crystal	system	method	remark	energy change on going from the flat-lying to the heaped or upright form [eV]
5-atom Zn cluster on the β-Si3N4(10-10) surface with NH2 and NH groups at 4.5 and 4.5 per nm², respectively	unreacted with the surface	PBEsol	the same calculation in r2SCAN+rVV10 missed its lab check; the flat form isn't level	-1.33
2-atom Zn cluster on the bare GaN(10-10) surface	unreacted with the surface	r²SCAN+rVV10	this method missed its lab check	0.61
a 6-atom In cluster on bare rutile TiO2(110)	unreacted with the surface	r²SCAN+rVV10	this method missed its lab check; a larger cell may hold a lower, longer shape; depends on the slab's thickness; the flat form isn't level	0.32
Sb_6/1T-HfS2 (monolayer)	unreacted with the surface	r²SCAN+rVV10	this method missed its lab check; the flat form isn't level	-1.90
a 4-atom In cluster on θ-TaN(0001), with a full layer of NH in the places of the next N	unreacted with the surface	r²SCAN+rVV10	this method missed its lab check; the program warned about an electronic state; the slab's magnetism may be an artefact; an idealized termination	-0.01
adsorbed Nb6 cluster on otherwise adsorbate-free wurtzite ZnO(10-10)	unreacted with the surface	rev-vdW-DF2	the same calculation in r2SCAN+rVV10 missed its lab check; a larger cell may hold a lower, longer shape; rests on an intact structure that is metastable against reacting with the surface; the flat form isn't level	-0.40
Sb_4/1T-PtSe2 (monolayer)	unreacted with the surface	r²SCAN+rVV10	this method missed its lab check	-1.57
titanium cluster (n = 4) on a monolayer MoSe2 support	unreacted with the surface	r²SCAN+rVV10	this method missed its lab check; rests on an intact structure that is metastable against reacting with the surface	-0.24
3-atom Sb cluster on TiN(111) terminated by a complete O layer at the positions of the next N layer	unreacted with the surface	RPBE	the same calculation in r2SCAN+rVV10 missed its lab check; an idealized termination	1.26
2-atom Au cluster on the bare RuAl(110) surface	unreacted with the surface	PBEsol	the same calculation in r2SCAN+rVV10 missed its lab check	1.71
6-atom Sn cluster on the bare GaAs(110) surface	unreacted with the surface	rev-vdW-DF2	the same calculation in r2SCAN+rVV10 missed its lab check; the flat form isn't level	0.37
4-atom Ni cluster on CH3-terminated Si(111), with one CH3 per top-layer Si atom	unreacted with the surface	HSE06+D3(BJ)//r²SCAN+rVV10	the same calculation in r2SCAN+rVV10 missed its lab check; an atom lies within the surface; the lowest form lies wholly beneath the top layer; the flat form isn't level	0.30
4-atom Fe cluster on the bare ZrN(100) surface	unreacted with the surface	RPBE	the same calculation in r2SCAN+rVV10 missed its lab check; its magnetic state differs between methods	0.07
Zn_6 cluster adsorbed on Al(111)	unreacted with the surface	PBEsol	the same calculation in r2SCAN+rVV10 missed its lab check; a larger cell may hold a lower, longer shape	0.18
Sb_3/1T-SnS2 (monolayer)	unreacted with the surface	PBEsol	the same calculation in r2SCAN+rVV10 missed its lab check	1.01
tin cluster (n = 5) on a monolayer WS2 support	unreacted with the surface	PBEsol	the same calculation in r2SCAN+rVV10 missed its lab check	-0.93